Simulation summary

Calculations on InSnO2F [P4mm] with r2SCAN and r2SCAN+rVV10 (remark: signs depend on the cell's orientation) yield a r33 Pockels coefficient of 5.36 pm/V, a r51 Pockels coefficient of -3.04 pm/V and a r13 Pockels coefficient of 0.78 pm/V.

With r2SCAN+rVV10, we obtain for C6H18Cl4MnN2 [P21/c] a nearest-neighbour N–H distance of 1.03 Å, a nearest-neighbour H–C distance of 1.09 Å, a nearest-neighbour H–Cl distance of 2.18 Å and a nearest-neighbour Mn–Cl distance of 2.48 Å.

Calculations on BiSe2 [C2/m] with r2SCAN+SOC (remark: The undoped crystal's own electrons and holes change the coefficient by 10 μV/K or more up to 10¹⁹ per cm³ at 600 K and up to 10²⁰ at 900 K, and the second set's often at heavier doping and lower temperature too. Those values, of which some even have their sign reversed, hang on the gap, and on giving electrons and holes the same relaxation time. r2SCAN usually makes a gap too narrow. HSE06 gives these bands a gap of 0.45 eV) yield a thermopower S at 300 K (undoped, direction of third-highest electrical conductivity) of 146 μV/K, a thermopower S at 600 K (undoped, direction of third-highest electrical conductivity) of 66 μV/K and a thermopower S at 900 K (undoped, direction of third-highest electrical conductivity) of 35 μV/K.

Calculations on electrons in Bi<sub>3</sub>TeO<sub>9</sub>B [P6<sub>3</sub>] with HSE06+SOC yield a peak τ-scaled power factor σS²/τ at 300 K of 6.5 ×10¹⁰ W/(m K² s), a peak τ-scaled power factor σS²/τ at 600 K of 14 ×10¹⁰ W/(m K² s) and a peak τ-scaled power factor σS²/τ at 900 K of 19 ×10¹⁰ W/(m K² s).

With r2SCAN meta-GGA, we obtain for Ga<sub>2</sub>Mg<sub>2</sub>SrN<sub>4</sub> [Cm] a root mean square displacement (RMSD) of Ga along the crystallographic a axis at 298 K of 0.064 Å, a square root of the b-axis mean-square displacement of Ga at 298 K of 0.063 Å, a square root of the c-axis mean-square displacement (MSD) of Ga at 298 K of 0.062 Å, a root mean square displacement (RMSD) of N along the crystallographic a axis at 298 K of 0.074 Å, a square root of the b-axis mean-square displacement of N at 298 K of 0.069 Å and a square root of the c-axis mean-square displacement (MSD) of N at 298 K of 0.074 Å.

Calculations on RuZnLa<sub>2</sub>O<sub>6</sub> [R-3] with r2SCAN meta-GGA yield a La-projected ⟨ω<sub>ph</sub>⟩ of 119 1/cm, a Zn-projected ⟨ω<sub>ph</sub>⟩ of 187 1/cm, a Ru-projected ⟨ω<sub>ph</sub>⟩ of 255 1/cm and an O-projected ⟨ω<sub>ph</sub>⟩ of 368 1/cm.

With HSE06+SOC, we obtain for orthorhombic Ca<sub>2</sub>Ge a S (undoped, 600 K) of -131 μV/K and a S (undoped, 900 K) of -135 μV/K.

With r2SCAN meta-GGA, we obtain for Ca<sub>2</sub>O<sub>2</sub>F<sub>2</sub> [C2/m] (remark: without LO-TO splitting) a highest phonon wavenumber at q = 0 (without LO–TO splitting) of 896 1/cm.